Computed values

W(110), with half a layer of O in threefold hollows (2×1), bis(ethylcyclopentadienyl)ruthenium adsorbed on a full inhibitor layer of (dimethylamino)trimethylsilane (bound by SiMe3(NMe2) → SiC3H9* + C2H6N*; 1.2 per nm²), 1.70 nm² cell | rev-vdW-DF2//r2SCAN+rVV10 (remark: not checked against measurements) | molecular E<sub>ads</sub>, negative for exothermic adsorption -0.94 eV
bare Ru(10-10) surface, MoO2Cl2 adsorbed on a full inhibitor layer of aniline (bound by aniline → C6H6N* + ½ H2; 3.3 per nm²), 0.92 nm² cell | transition-state theory on rev-vdW-DF2//r2SCAN+rVV10 (remark: not checked against measurements; its electronic state is in doubt; r2SCAN+rVV10's magnetism here may be an artefact; the inhibitors move aside, over an unknown barrier; with estimated vibrations) | Arrhenius activation energy E<sub>a</sub>,des for desorption of the intact molecule, T = 400 °C 0.87 eV | base-10 logarithm of the rate constant for desorption of the intact molecule in s⁻¹ at 250 °C 8.9 | base-10 logarithm of the rate constant for desorption of the intact molecule in s⁻¹ at 400 °C 10.8 | base-10 logarithm of the rate constant for desorption of the intact molecule in s⁻¹ at 550 °C 12.0